* molybdenum (110) (clean starting surface, added nitrogen coverage 3.6 nm⁻²), recoil ejection of Mo from the surface, kick along the outward normal to Mo, 10 Mo-Mo and 1 Mo-N bonds to the surface, 1.08 Å below the highest atom, 0.84 nm² cell at 0 K, one trajectory at 11.49 eV recoil: r2SCAN molecular dynamics maximum restoring force on the Mo atom 3.76 eV/Å, height gained by the molybdenum atom at the force maximum 0.50 Å, polar emission angle as the Mo comes clear of the surface 51 deg, in-plane kinetic energy of Mo on leaving the surface 0.53 eV, lattice kinetic energy as the departing Mo atom clears the slab 1.74 eV, largest substrate-atom displacement u_max at the instant the emitted Mo gets clear 1.42 Å